Calculated properties

[ωB97M-V//ωB97X-D3(BJ)] gas-phase dissociation GaCl2(OSiMe3) → GaCl2 + OSiMe3 (remark: not checked against measurements): bond dissociation energy at 0 K = 4.40 eV
[optB88-vdW//rev-vdW-DF2] Al(EtCp)I2 adsorbed on Al/Ir-terminated IrAl(110) (remark: the same calculation in rev-vdW-DF2 missed its lab check): chemisorption or physisorption energy (negative if bound) = -3.45 eV, formation energy referenced to solid Al and gas-phase CH₄, HI and H₂ = 1.28 eV
[optB88-vdW//rev-vdW-DF2] reaction Al(acac)* → Al* + acac* on Al-terminated θ-CuAl2(001) precovered with 10.9 O per nm², 1.46 nm² cell, acac: acetylacetonate (remark: the same calculation in rev-vdW-DF2 missed its lab check on clean surfaces' barriers; the surface itself rearranges; the layer has a lower arrangement that the search missed; the saddle has no imaginary mode on a rigid slab; counts from the reactant's rearranged layer; the top may be too high, as its layer is in a higher form than the reactant's; may include a further rebuilding of the surface; the barrier may be too low, as DFT didn't follow the whole path): reverse reaction barrier with respect to separately adsorbed products = 2.77 eV
[ωB97M-V//r2SCAN+rVV10] fluorinated m-HfO₂(1̄11) with 18.3 F/nm², ligand transfer F* + AlH(CH3)2 → H* + AlF(CH3)2, which hands H to a top Hf atom (originally bonded to 5 F and 3 O), 1.31 nm² cell (remark: r2SCAN+rVV10 missed its lab check on barriers; a lower path may exist; other bonds change too; the starting site has a lower form; the surface is metastable, as it has a lower form): activation energy E_a, referenced to the adsorbed state = 1.07 eV, transition-state energy vs. reactants at infinite separation = -0.68 eV, reverse activation energy from the adsorbed products = 1.76 eV, largest cumulative energy rise from any state to a later one on the reaction and desorption pathway = 2.46 eV
[DFT-r2SCAN] amorphous multicomponent oxide with In, Ga and Zn cations in a mole ratio of 3:1:2, O atom (neighbours Zn at 1.92 Å (which has 4 O), Zn at 1.92 Å (4 O), In at 2.13 Å (6 O); 2.59 Å from the defect) with the most spin in its sphere at interstitial H (charge 0; as H on metal; nearest metals Zn at 1.7 Å, Zn at 1.8 Å, Zn at 3.0 Å, In at 3.6 Å and In at 3.7 Å) (remark: a learned potential made the glass; the structure isn't a minimum in HSE06; this form is never the stable one in HSE06): site-projected s spin magnetisation (PAW sphere) = 0.004 electrons, p spin population ρ_p inside the atom's PAW sphere = 0.171 electrons
[r2SCAN+rVV10] BPSG (Si₂₈B₆P₄O₇₅ model, Si:B:P = 14:3:2), reaction P=O + H2O → P(OH)-OH of one molecule with one P=O bond, at one 1.46 Å bond picked for a low product, with the attacked P bonded to 4 O, and the double bond's O to 1 P, at the transition state (remark: the glass is a bond-switching model): imaginary wavenumber ν̃‡ with the spectator glass atoms fixed = 1113 cm-1, distance from the attacked P to the double bond's O = 1.55 Å, distance between the attacked P and the O of the molecule = 1.91 angstrom, separation of the migrating hydrogen from the molecule-derived oxygen = 1.25 angstrom, distance from the double bond's O to the transferred H = 1.20 Å
[HSE06 on r2SCAN geometries] amorphous In-Ga-Zn oxide (In:Ga:Zn = 1:1:2), Zn atom (neighbours O at 1.87, 1.88 and 1.91 Å; nearest metal Zn at 2.89 Å; 2.07 Å from the defect) at an O vacancy (charge +1; the missing O was bonded to 1 Ga and 2 Zn; nearest metals Ga at 1.9 Å, Zn at 2.1 Å, Zn at 2.5 Å, Zn at 3.2 Å and Ga at 3.3 Å) (remark: a learned potential made the glass; this form is never the stable one in HSE06): site-projected s spin magnetisation (PAW sphere) = 0.006 electrons, p spin population ρ_p inside the atom's PAW sphere = 0.015 electrons, d contribution to the atomic spin moment inside the PAW sphere = 0.008 electrons
[detailed balance with unit sticking on optB88-vdW//rev-vdW-DF2] N₂* on Rh(111) (remark: the same calculation in rev-vdW-DF2 missed its lab check on binding energies): common logarithm of the desorption rate coefficient k_des in s⁻¹ at 200 °C = 9.2, common logarithm of the desorption rate coefficient k_des in s⁻¹ at 300 °C = 10.2, common logarithm of the desorption rate coefficient k_des in s⁻¹ at 400 °C = 10.9